DFT results

Compound; Symmetry; Case; Method; Remark; Result
aqueous Si-N scission with HF2⁻ as the etching species (Si(OH)3-NHSi(CH3)3 cluster for SiCN); -; microsolvated by 3 extra waters, 1 mol/L etchant, associative route; ωB97M-V/C-PCM//B3LYP-D4; this method missed its lab check; "complexation free energy at 25 °C (reactant complex minus separated reactants) 24.2 kJ mol⁻¹; relative Gibbs energy of TS1 (Si-F formation, 25 °C, separated reactants taken as zero) 55.6 kJ mol⁻¹; Gibbs free energy of the intermediate (adduct) relative to the separated reactants at 25 °C 7.4 kJ mol⁻¹; G_rel(TS2) at 25 °C (Si–N bond rupture, isolated reactants = 0) 16.9 kJ mol⁻¹; G_rel of the product complex (25 °C, reference: infinitely separated reactants) -13.9 kJ mol⁻¹"
cubic nickel disilicide; #225; freestanding [100]-oriented nanowire, 1.66 nm in diameter,, Ni30Si60 per period, 90 atoms in total; PBEsol on rescaled r2SCAN geometries; this method missed its lab check on elements' work functions; WF 4.73 eV
monoclinic hafnium oxide; #14; substitutional silver impurity at the hafnium site, net spin moment: 1 μB for charge +2, 0 μB for charge +1, metastable defect configuration for charge +1; HISS; such values missed their lab check; vertical photoluminescence energy for electron capture at charge +2 4.52 eV
interstitial Cl in amorphous In-Zn oxide (In:Zn = 5:1); -; mean over sites, Fermi level at the conduction band minimum, against ½Cl2; DD-PBE0; "a learned potential made the glass; not checked against measurements"; formation energy in charge state -1 -0.70 eV
reaction Co(EtCp)2(g) + SiHCl3(g) → CoSi(s) + 2 cyclo[C(CHCH3)CHCHCHCH](g) + 3 HCl(g); -; -; ωB97M-V with measured sublimation enthalpies and rev-vdW-DF2's formation energy of the solid; this method missed its lab check; change in enthalpy on reaction, ΔH, at 298 K 2.70 eV
Ti(NH)I + H → Ti(NH) + HI reaction with all species adsorbed on N/Ti-terminated TiN(100); -; -; r2SCAN+rVV10//rev-vdW-DF2; this method puts whole depositions too far uphill; reaction energy with each species adsorbed separately 3.03 eV
bare W(110); -; reaction ZrCp(NMe2)3 → Zr(C5H5)(NMe2)2* + NMe2* (ZrCp(NMe2)3 = (cyclopentadienyl)tris(dimethylamido)zirconium), 1.13 nm² cell, gas at 10 Pa; transition-state theory on optB88-vdW//r2SCAN+rVV10; "r2SCAN+rVV10 missed its lab check on sticking probabilities; crowded by its periodic images; the adsorbed molecule has a nearly broken bond; the product can fall back, so it assumes a further step that takes 1 s; with estimated vibrations"; "lg(r_net / s⁻¹) per site, competing pathways excluded, T = 150 °C 0.4; lg(r_net / s⁻¹) per site, competing pathways excluded, T = 250 °C 1.3; lg(r_net / s⁻¹) per site, competing pathways excluded, T = 350 °C 0.7; lg(r_net / s⁻¹) per site, competing pathways excluded, T = 450 °C 0.3"
a Si dangling bond (backed by two Si and one O) near the interface of SiO2 on Si(001); -; 1.2 Å into the Si from interface 1, total charge 0, reaction: Si-H + HF → Si-F + H2; HSE06; "one path at one site in one model; not checked against measurements"; reverse barrier 2.34 eV
SiHCl3 adsorbed on the (131) surface of C54-phase TiSi2 with mixed Si/Ti termination (lattice parameters a < b < c); -; -; rev-vdW-DF2; -; "minimum bond length from adsorbed-species chlorine to surface titanium 2.65 Å; maximum Cl-Si bond length within the adsorbate 2.10 Å; intramolecular Si–H bond length of the adsorbed species 1.48 Å"
reaction Ru(PhEt)(chd)* → Ru(chd)* + PhEt* on Ru(10-15); -; PhEt: ethylbenzene, chd: 1,3-cyclohexadiene; harmonic transition-state theory on optB88-vdW//rev-vdW-DF2; "the same calculation in rev-vdW-DF2 missed its lab check on barriers; a bond is so stretched that an adsorbate may be little more than its pieces; the barrier may be too low, as DFT didn't follow the whole path"; "log10 k_fwd (s⁻¹) at 200 °C 12.1; log10 k_fwd (s⁻¹) at 300 °C 12.3; log10 k_fwd (s⁻¹) at 400 °C 12.4"
amorphous In-Ga-Zn-O (In:Ga:Zn = 1:3:2); -; "Zn atom (bonded to 5 O; 3.28 Å from the defect) at an O vacancy holding one H (charge +1; as H on metal; the missing O was bonded to 1 In, 1 Ga and 1 Zn; nearest metals Zn at 1.7 Å, Ga at 2.0 Å, In at 2.6 Å, Ga at 3.1 Å and Ga at 3.2 Å)"; HSE06 on r2SCAN geometries; "such values missed their lab check; a learned potential made the glass"; ⁶⁷Zn C_Q 17.5 MHz
Zn-Hf codoped zincblende GaN with 12.5% and 12.5% of the cations replaced, respectively; -; zero external stress, random alloy modelled by one Ga36Zn6Hf6N48 SQS; r2SCAN+rVV10; -; volume per cation site 23.65 Å³
decomposition of adsorbed CCHCCHC to adsorbed CCHC and adsorbed CHC on the Ni(111) surface; -; -; harmonic transition-state theory on RPBE//rev-vdW-DF2; -; "log10 k_fwd (s⁻¹) at 200 °C -2.2; log10 k_fwd (s⁻¹) at 300 °C 0.6; log10 k_fwd (s⁻¹) at 400 °C 2.6; lg(k_rev/s⁻¹) at 300 °C, site-normalised, unit coverages 4.1"
clean CoSi2(111) surface with Si–Co–Si trilayer termination; -; "surface Co atom (bonded to 7 Si, and to N of the adsorbate; 0.6 Å below the adsorbate-free surface's top heavy atom) beside intact adsorbed N2O, adsorbed at a surface density of 0.91 × 10¹⁴ per cm²"; RPBE ΔSCF on r2SCAN+rVV10 geometries; "its lab check passed, but had no case like this; its calibration, in a metal, may not carry over; at best metastable, as a reacted form is lower"; EB(Co 2p3/2) (EF = 0, calibrated to one experimental line) 778.66 eV
hydroxylated alpha-Al2O3 (0001) carrying 15.3 × 10¹⁴ bridging OH/cm²; -; "gain peak (mostly the O-H stretch of weakly hydrogen-bonded OH bonded to two Al; the lower in wavenumber of 2 such) in the infrared difference spectrum (after less before, reacting groups only, field normal to the surface, 20 cm-1 line width) of the step O-H* + SiMe2(NMe2)2 → O-SiMe2(NMe2)* + HNMe2, simulation cell of 1.4 nm²"; r2SCAN+rVV10; "such values missed their lab check in r2SCAN+rVV10; the product may have lower forms"; harmonic normal-mode frequency 3850 cm-1
Ca-doped, O-deficient anatase TiO2 (2 Ca_Ti + 2 V_O in 8 f.u.); -; lowest-energy configuration found, relaxed to zero stress, space group P-1; r2SCAN+rVV10; "not checked against measurements; the anatase cell is probably only metastable; the anatase cell is partly reconstructed"; "smallest of the lattice parameters a, b and c 3.615 Å; median of the lattice constants a, b and c 3.978 Å; length of the longest unit-cell vector 10.607 Å; cell volume per formula unit 38.07 Å³; Δr_max from ideal atomic positions 1.30 Å"